Simulation summary

DFT (r2SCAN) predicts that CdLi2Sn (space group #225) has a V/N of 18.7 Å³/atom.
r2SCAN+U gives AuO6V3 (space group #14) a formation energy from the elements of -2.15 eV/atom.